orthorhombic ScTi$_4$N$_5$(010) surface (space group #71) by DFT-r2SCAN → surface energy 1.45 J/m²
MgNi2Si2 (space group I4/mmm), (105) surface, no spin by DFT-r2SCAN → surface energy 1.37 J/m²
hafnium indium carbide MAX phase(10$\bar{1}$0) surface by r²SCAN+rVV10 → surface energy 2.18 J/m²
hexagonal Pr$_2$Ir$_3$Al(10$\bar{1}$1) surface (space group #194) by DFT-r2SCAN → surface energy 1.52 J/m²
(0001) Na2TlGdCl6 surface (space group R-3, no. 148) by DFT-r2SCAN → surface energy 0.17 J/m²
cubic Li$_{15}$Ge$_4$(111) surface (space group #220) by DFT-r2SCAN → surface energy 0.74 J/m²
tetragonal AgCuAl$_2$S$_4$(110) surface (space group #82) by DFT-r2SCAN → surface energy 0.79 J/m²
tetragonal CdIn$_2$SnAs$_4$(102) surface (space group #121) by r²SCAN+rVV10 → surface energy 0.70 J/m²
orthorhombic La$_3$BiO$_7$(011) surface (space group #63) by DFT-r2SCAN → surface energy 0.80 J/m²
monoclinic Ti$_3$SnO$_8$(001) surface (space group #10) by DFT-r2SCAN → surface energy 1.00 J/m²
orthorhombic CaMgPd(101) surface (space group #62) by DFT-r2SCAN → surface energy 0.81 J/m²
Ti2VMo2 (space group R-3m), (10-14) surface by DFT-PBEsol → surface energy 2.63 J/m²
DyAsO4 (space group I41/amd), (310) surface by DFT-r2SCAN → surface energy 0.91 J/m²
tetragonal Tl$_2$PdBr$_4$(301) surface (space group #123) by r²SCAN+rVV10 → surface energy 0.26 J/m²
tysonite-type bismuth(III) fluoride(0001) surface by DFT-r2SCAN → surface energy 0.41 J/m²
triclinic LiCrMo$_2$O$_8$(10$\bar{1}$) surface (space group #2) by r²SCAN+U → surface energy 0.48 J/m²